Calculated properties

Within PBEsol, WZn₇ (Fm-3m, no. 225) is found to have a DOS within ~0.2 eV of EF of 0.263 states/eV per atom, a modulus of rigidity (Hill average) of 54.03 GPa, an isotropic Young's modulus in the Voigt–Reuss–Hill (VRH) scheme of 141.9 GPa, a stiffness matrix element C11 of 169.2 GPa, a stiffness matrix element C12 of 105.5 GPa and a stiffness matrix element C44 of 77.00 GPa.

GaNZr₆ (R-3, no. 148) was studied in MACE-MPA-0 (machine-learned potential), where its stiffness matrix element C44 equals 31.58 GPa, its ν_VRH equals 0.372, its isotropic aggregate VP equals 4.735 km s⁻¹, its transverse acoustic velocity vT in polycrystalline form equals 2.138 km s⁻¹ and its θD from elastic constants equals 266.4 K.

Fe₃Ir₂Ni₆Pd (Pmm2, no. 25) was studied in r²SCAN, where its DOS within ~0.4 eV of EF equals 0.689 states/eV per atom, its electron spin polarization in an energy window around EF equals -28.86 % and its largest single-site spin moment (m_max) equals 3.212 Bohr magnetons.

C₁₀H₈Br₂Cl₂N₂Pd (P-1, no. 2) was studied in HSE06+D3(BJ) (remark: without LO-TO splitting), where its highest-frequency Γ mode without LO–TO splitting equals 3245 cm^-1.

Ag₂GaLa₄Ni (R-3m, no. 166) (with the lattice vectors of La₄AuAg₂Ga) was studied in PBEsol, where its DOS within ~0.2 eV of EF equals 0.851 states/eV per atom.

Within r²SCAN+rVV10, S₄Te₄VW₃ (P3m1, no. 156) is found to have a DOS within ~0.4 eV of EF of 0.398 states/eV per atom and an electron spin polarization in an energy window around EF of 4.44 %.

Within WC, Heusler AlFeNi₂ is found to have a DOS within ~0.2 eV of EF of 0.985 states/eV per atom, a Fermi velocity averaged over the Fermi surface of 2.838 10⁵ m/s, an electron spin polarization in an energy window around EF of -54.65 % and a largest single-site spin moment (m_max) of 2.703 Bohr magnetons.

Within DD-r²SCANH, C₂₂H₂₄S₂ (P-1, no. 2) (at p = 2 GPa) is found to have a calculated band gap of 4.4 eV.

Within rVV10, C₁₀H₄I₂N₄S₄ (P2₁/c, no. 14) is found to have a lowest Γ-point phonon frequency excluding acoustic modes (imaginary reported as negative) of 29.06 cm^-1.

A 2D slab of GeInSbTe₄ was studied in vdW-DF (remark: doubtful), where its IP equals 4.7 eV.

Within rev-vdW-DF2, Pd3Cu3Sn2 (Pmmm) (on the lattice of Ni3Cu3Sn2) is found to have a DOS within ~0.2 eV of EF of 0.361 states/eV per atom.

D022 VPt3 (I4/mmm) was studied in AM05+SOC, where its calculated band gap equals 0.0 eV.

Hf₅Mn₄Ru (P4/mmm, no. 123) was studied in PBEsol (remark: doubtful), where its MAE per atom (> 0 for easy axis) equals -0.062 meV atom⁻¹ and its uniaxial magnetocrystalline anisotropy constant Ku (positive for easy axis) equals -0.648 MJ/m³.

Within SevenNet-0 (machine-learned potential), Co₄Ir₂TaV₃ (Pmn2₁, no. 31) is found to have an E_f of -0.3 eV atom⁻¹.

Pd₂S₂SeTe (P1, no. 1) (P1 ordered phase, 44% dissimilar pairs) was studied in PBEsol, where its ΔE relative to the P21 configuration equals -7.314 meV atom⁻¹.

COScY (R-3m, no. 166) was studied in HSE06, where its calculated band gap equals 1.1 eV.

Pu (Fddd) was studied in r²SCAN (remark: doubtful; without LO-TO splitting), where its highest-frequency Γ mode without LO–TO splitting equals 217 cm^-1.

Within vdW-DF, CrCuGa₂Ir₂Ti₂ (P-4m2, no. 115) is found to have a magnetic moment per atom of 0.1 μ_B/atom.

Within r²SCAN, AgAl₅BaNi (C2/m, no. 12) (+1.5% uniaxial strain parallel to [010]) is found to have a volume of 20 Å3/atom.

BiCl₆CsGe (P312, no. 149) was studied in HSE06, where its E_f equals -1.2 eV atom⁻¹.

Within PBEsol+SOC, Cu5Fe (Cmmm) is found to have a DOS within ~0.2 eV of EF of 0.800 states/eV per atom, a largest single-site spin moment (m_max) of 2.680 Bohr magnetons and a largest orbital moment magnitude on any atom of 0.087 Bohr magnetons.

LiAlSe2 (I-42d) (-1.6% uniaxial strain along [100]) was studied in HSE06, where its volume equals 23 Å3/atom.

AlO₃Si (P-31m, no. 162) (biaxially strained by +1% in the (0001) plane) was studied in G0W0+BSE, where its lowest direct exciton binding energy equals 0.976 eV, its energy of the first bright exciton equals 7.161 eV and its n(589 nm) with excitonic effects equals 1.734.

Within WC, Co₂Fe₆NiPt₃ (Amm2, no. 38) (biaxially strained by +2.25% in the (100) plane) is found to have a magnetic moment per atom of 1.8 μ_B/atom.